Calculated properties

## α-AlF3, point defect Cl_i
G₀W₀@r2SCAN + r2SCAN relaxation energies results
remark: a lower state may be missing; the host's gap may be too narrow; not converged with the cell's size; not checked against measurements
ε(+/0) − E_v: 4.90 eV

## α-cristobalite SiO2(101) with 4.9 single silanols per nm², N atom (in BClH2N; bonded to 2 H and B; accepting an H bond from O, donating an H bond to O) of the adsorbed product of the step O-BCl2* + NH3 → O-BCl(NH2)* + HCl (earlier: BCl3 binds at O-H and loses Cl as HCl), coverage 0.61 per nm²
HSE06 ΔSCF on r2SCAN+rVV10 geometries results
remark: its lab check passed, but had no case like this; the product may have lower forms
N 1s XPS peak position on a binding-energy scale zeroed at the adsorbate-free surface's vacuum level and calibrated with one measured line: 405.13 eV

## a rearranged form of amorphous HfO2 with F, after adsorbing 5.0 HF per nm², 1.20 nm² cell
r2SCAN+rVV10 results
remark: a rebuilt layer, which a real surface needn't reach; one patch of a glass that a learned potential made
mean Bader charge before the modification, lifted surface O bonded to 2 H of the added atoms: -1.28 e
mean Bader charge after the modification, lifted surface O bonded to 2 H of the added atoms: -1.23 e
mean bond length before surface treatment for the retained back bonds to hafnium of a lifted surface oxygen atom binding 2 added H: 1.955 Å
average length of the remaining back bonds to Hf on the modified surface, for lifted surface O binding 2 added H: 2.208 Å

## H2 adsorbed on Rh(111) precovered with 2.0 CH2CHCH2 per nm², 1.01 nm² cell
rev-vdW-DF2 results
remark: it may split as it lands
total net Bader charge summed over the adsorbate atoms: -0.01 e
adsorption-induced work function change: -0.09 eV
wavenumber of the stiffest harmonic adsorbate mode: 2125 1/cm

## gas-phase reaction TaMe5 + H2O → TaMe4(OH) + CH4
PBE0-D3(BJ) results
absolute value of the TS imaginary frequency: 1077 1/cm
d_TS(O-H), breaking bond: 1.174 Å
d_TS(Ta-C), breaking bond: 2.431 Å
TS C-H bond distance (bond being made): 1.436 Å
TS Ta-O bond distance (bond being made): 2.175 Å

## perovskite SrTiO3:Al,Nb (1 Al_Ti + 1 Nb_Ti per 4 f.u.), lowest arrangement found, stress-free, space group P4/m
r2SCAN+rVV10 results
remark: not checked against measurements
effective coordination number of Nb: 6
greatest distance of any Nb atom from its ideal site: 0.00 Å
average Al–ligand bond length: 1.925 Å
min. Al bond length: 1.918 Å
effective coordination number of Al: 6
greatest distance of any Al atom from its ideal site: 0.00 Å

## bare Ir(111) surface, Ti atom (in I2Ti; bonded to 2 I, and to 4 Ir of the surface) of reacted TiI4 (split into I2Ti (on Ir) and 2 × I (on Ir)), coverage 0.98 per nm²
RPBE ΔSCF on r2SCAN+rVV10 geometries results
remark: its lab check passed, but had no case like this; its calibration, in a metal, may not carry over; other products may be lower; less sure for a transition metal in a compound
binding energy of the Ti 2p3/2 photoemission line (zero at the Fermi level, calibrated using one measured line): 454.36 eV

## TiN (space group Fm-3m), Cu migration by the vacancy mechanism, on N's site, paired with a vacancy of N
RPBE on r2SCAN geometries results
remark: not checked against measurements
vacancy–solute binding energy, positive for attraction: 0.02 eV